DFT results

LDA predicts that tetragonal tin(IV) oxide (P4<sub>2</sub>/nmc, tetragonal) has a lowest optical phonon at the zone centre (negative if imaginary) of -54.68 cm⁻¹.